Calculated properties

[DFT-PBEsol] Cu2ZrWO6 (R-3), (11-20) surface, 10.4 Å film: avg. NN distance rNN = 1.881 angstrom, slab thickness between the outermost nuclei = 10.57 angstrom, shortest interatomic contact = 1.781 angstrom
[DFT-PBEsol] Heusler FeCo2In, (110) facet, t_film = 4.2 Å: avg. NN distance rNN = 2.401 angstrom, slab thickness between the outermost nuclei = 2.972 angstrom, shortest interatomic contact = 2.313 angstrom
[DFT-PBE] cubic Nb4AlTe8 (F-43m), (001) facet, t_film = 16.9 Å: avg. NN distance rNN = 2.704 angstrom, slab thickness between the outermost nuclei = 14.51 angstrom, shortest interatomic contact = 2.653 angstrom
[DFT-PBEsol] monoclinic ZrTiO4 (C2/m), (110) facet, t_film = 3.6 Å: avg. NN distance rNN = 1.876 angstrom, slab thickness between the outermost nuclei = 2.474 angstrom, shortest interatomic contact = 1.761 angstrom
[DFT-PBEsol] rhombohedral InCu3O2 (R-3m), (0001) facet, t_film = 9.7 Å: avg. NN distance rNN = 1.917 angstrom, slab thickness between the outermost nuclei = 7.860 angstrom, shortest interatomic contact = 1.815 angstrom
[DFT-PBE] tetragonal CdZn2S3 (I-4m2), (100) facet, t_film = 3.9 Å: avg. NN distance rNN = 2.306 angstrom, slab thickness between the outermost nuclei = 2.379 angstrom, shortest interatomic contact = 2.263 angstrom
[DFT (LDA)] orthorhombic HfGeO4 (Cmmm), (100) facet, t_film = 6.5 Å: avg. NN distance rNN = 1.870 angstrom, slab thickness between the outermost nuclei = 6.217 angstrom, shortest interatomic contact = 1.752 angstrom
[DFT-PBEsol] CoPdNi (I4mm), (110) surface, 5.5 Å film: avg. NN distance rNN = 2.424 angstrom, slab thickness between the outermost nuclei = 3.883 angstrom, shortest interatomic contact = 2.322 angstrom